Crystal, Space group, Method, Room-temperature resistivity [uOhm cm]
VMo, "Fd3̄m, No. 227", DFT (r2SCAN), 7.8
VWRh₆, "P4/mmm, No. 123", DFT (r2SCAN), 11.3